First-principles data

With r2SCAN+rVV10 on rescaled r2SCAN geometries, we obtain for interstitial I in RuAl [Pm-3m] (another low site, I takes a site of Al and pushes that atom out, I next to 7 Ru and 5 Al, host Al/Ru displaced off the lattice sites, 0.13 Å from the nearest ideal Al site) (remark: not checked against measurements; the lowest interstitial has a host atom off its site, which may take a high barrier to reach; the small cell strains the interstitial, raising its energy) a ΔE without ZPE vs. the lowest-energy r2SCAN site (I next to 8 Ru and 5 Al, host Al off-lattice) of 0.05 eV.
Calculations on a Br interstitial defect (Br_{i}) in WC [P-6m2] (competing low-energy geometry, Br_C plus the kicked-out C in an off-lattice position, Br coordination: 6 W + 9 C, d(Br–nearest ideal C site) = 0.07 Å) with PBEsol on rescaled r2SCAN geometries (remark: not checked against measurements; the small cell strains the interstitial, raising its energy) yield a ΔE without ZPE vs. the lowest-energy r2SCAN site (Br next to 6 W and 9 C, host C off-lattice) of 0.18 eV.
Calculations on an O interstitial defect (O_{i}) in Nb4N3 [I4/mmm] (another low-energy configuration, O with 6 neighboring Nb, 2.07 Å from the closest Nb site of the perfect crystal) with PBEsol on rescaled r2SCAN geometries (remark: not checked against measurements; the lowest interstitial has a host atom off its site, which may take a high barrier to reach) yield an energy relative to r2SCAN's most stable site (O next to 6 Nb, host N displaced off the lattice sites), without zero-point energy of 0.22 eV.
With PBEsol on rescaled r2SCAN geometries, we obtain for a C interstitial defect (C_{i}) in HfN [Fm-3m] (metastable kick-out configuration, C on an N site with that N pushed out, coordinated by 1 N, N relaxed off-lattice, 0.01 Å from nearest ideal N site) (remark: not checked against measurements) a ΔE without ZPE vs. the lowest-energy r2SCAN site (C next to 6 Hf and 1 N, host N off-lattice) of -0.28 eV.